* Cmcm CaAg(001) on Pm-3m FeCo(110): r2SCAN+rVV10 work of separation (WoS) 2.35 J/m², minimum distance across the interface d_min 2.69 Å, Φ(CaAg) − Φ(FeCo) -1.83 eV
* Sr2In2O5 (100) (Ima2) with a ScSe (100) (Fm-3m) overlayer: r2SCAN+rVV10 with HSE06 band edges (remark: this method failed a lab check: a barrier's change between two metals on one substrate) φBn 0.0794 eV, φBp 2.22 eV